Simulation summary

At the r2SCAN with spin–orbit coupling level, hexagonal BaFe2Al9 [P6/mmm] shows a Fe orbital magnetic moment (spin quantization axis along c) of 0.024 μ_B and an iron orbital moment m_orb for S ∥ a of 0.034 μ_B.
At the r2SCAN+U level, AcNiIrO6 [P312] shows an atomic volume of 13.6 Å³ per atom.
At the r²SCAN level, hexagonal Hf6CrSb2 [P-62m] shows a Curie point temperature of 125 K, a magnetic transition temperature from mean-field theory (MFT) of 367 K, a θ_CW of 367 K and a bandwidth of spin-wave excitations of 178 meV.
At the r²SCAN level, trigonal VCrC [P3m1] shows a mean spins by Hirshfeld partitioning (Cr) of 0.87 μB.